W_Hf in HfO₄Zr [No. 7] (polar orthorhombic phase, Hf and Zr in alternate (001) planes, charge -2, spin 1, about C1 symmetry, nucleus: W with 6 O at 2.07 to 2.28 Å and 1 Zr at 2.87 Å, part of the defect and with the most spin) was studied in DD-PBE0 on HSE06 geometries (remark: transition-metal guests' couplings missed their lab check; this charge is never the stable one; much of the isotropic part may be the PAW potential's error; the PAW potential made test molecules' isotropic parts too large; the orbital term is left out, and may be large; the isotropic part lacks core polarization), where its isotropic hyperfine parameter a for ¹⁸³W equals -168 MHz.